the gas-phase reaction Hacac → CH3C(O)CHC(CH2)OH + H (Hacac: acetylacetone (enol)) was studied in ωB97M-V//PBE0-D3(BJ) (remark: not checked against measurements), where its ΔH_rxn at 298 K equals 383.2 kJ mol⁻¹.
SiHCH₃/ScSi(010) (Sc/Si-terminated, axis convention c < a < b) was studied in rev-vdW-DF2, where its minimum Si-Si bond length between adsorbate and surface equals 2.38 Å, its shortest Si–Sc bond length between adsorbate and surface equals 2.77 Å, its shortest H–Sc bond length between adsorbate and surface equals 2.05 Å, its maximum C–H bond distance in the adsorbate equals 1.11 Å, its r(C–Si) within the adsorbate equals 1.95 Å and its r(Si–H) within the adsorbate equals 1.60 Å.